Task: estimate the DD-PBE0 result for amorphous gallium tin zinc oxide (Ga:Sn:Zn = 1:2:4 in atomic ratio) with interstitial hydrogen (over 12 sampled electron-trap-capable sites, EC − EF = 0 eV) (remark: a learned potential made the glass; not checked against measurements).
Answer: share of sites whose stable charge is -1 50 % and share of sites whose stable charge is +1 50 %